Computed values

crystal & symmetry & system & functional & result \\
\hline
Ta5AgIn4 & P4/mmm & at 4 GPa & DFT-LDA & D(E) averaged from about 0.2 eV below to about 0.2 eV above E$_{F}$ 0.577 states/eV per atom \\
KRbMnF5 & Pmmm & - & DFT (PBEsol) & largest local magnetic moment (spin contribution) 3.645 Bohr magnetons \\
AlRu$_{5}$Nb$_{4}$ & P4/mmm & on the lattice of Mo4Ru5Al & vdW-DF-cx & D(E) averaged from about 0.2 eV below to about 0.2 eV above E$_{F}$ 1.049 states/eV per atom \\
NiCoCeAs$_{2}$ & P4/nmm & - & DFT (PBEsol) & atomic volume 15.7 A^3/atom \\